PBEsol gives MgZnSiO$_{4}$ (Imma) ((001) biaxial strain, ε = -0.8%) a distance from Zn to its farthest first-shell neighbor of 2.165 Å and a lattice strain Δd/d$_{0}$ of the (001) planes of 0.879 %. PBE predicts that CdZn$_{3}$Se$_{4}$ (Pmm2) ((100) biaxial strain, ε = +1.2%) has a distance from Zn to its farthest first-shell neighbor of 2.525 Å and a lattice strain Δd/d$_{0}$ of the (100) planes of -0.898 %. r2SCAN+D3(BJ) predicts that CdSn$_{2}$ZnO$_{4}$ (Imm2) (1.5 GPa) has a distance from Zn to its farthest first-shell neighbor of 2.014 Å and a relative volume change of -4.167 %. LDA predicts that BeCd$_{4}$Zn$_{3}$Te$_{8}$ (Pm) ((100) biaxial strain, ε = +2%) has a distance from Zn to its farthest first-shell neighbor of 2.664 Å and a lattice strain Δd/d$_{0}$ of the (100) planes of -1.717 %. PBE predicts that Be$_{3}$ZnO$_{4}$ (Amm2) (+0.75% uniaxial deformation along [010]) has a distance from Zn to its farthest first-shell neighbor of 1.969 Å and an average strain perpendicular to the loading direction of -0.160 %. PBE gives sanmartinite (zinc tungsten oxide) (-1% uniaxial deformation along [010]) a distance from Zn to its farthest first-shell neighbor of 2.237 Å and an average strain perpendicular to the loading direction of 0.286 %. PBEsol gives Cd$_{2}$ZnS$_{2}$Se (Imm2) a distance from Zn to its farthest first-shell neighbor of 2.456 Å. PBEsol gives Pt3Zn3Sb2 (Pmm2) (at 2 GPa) a distance from Zn to its farthest first-shell neighbor of 3.105 Å and a relative volume change of -1.684 %. PBE gives MgZn3S4 (Pmm2) (+3% biaxial strain in the (001) plane) a distance from Zn to its farthest first-shell neighbor of 2.393 Å and a lattice strain Δd/d$_{0}$ of the (001) planes of -3.780 %. r2SCAN gives Pb3Zn2SeTe4 (C2/m) (-0.8% uniaxial strain along [100]) a distance from Zn to its farthest first-shell neighbor of 2.714 Å and an average strain perpendicular to the loading direction of 0.185 %. PBEsol gives NaZnO4 (P2/m) (-0.75% uniaxial strain along [010]) a distance from Zn to its farthest first-shell neighbor of 2.103 Å and an average strain perpendicular to the loading direction of 0.229 %. PBE gives CdZnSeS (Pmm2) (-2% biaxial strain in the (001) plane) a distance from Zn to its farthest first-shell neighbor of 2.473 Å and a lattice strain Δd/d$_{0}$ of the (001) planes of 2.452 %.